DFT results

monoclinic Tl2Nb4O11 (space group #15) was studied in r²SCAN+rVV10, where its cell volume per atom equals 12.7 Å^3/atom.
monoclinic Li2MgSiTe3Se (space group #7) was studied in DFT-HSE06, where its computed bandgap energy equals 2.54 eV.
monoclinic KLiGe4Si2P6 (space group #6) was studied in derived from HSE06, and from the study of doping limits (r²SCAN, against HSE06's band edges), where its width of the Fermi-level window between the doping limits equals 0.02 eV.
calcite-type ScBO3 (space group #167) was studied in HSEsol, where its ΔE_f equals -3.26 eV/atom.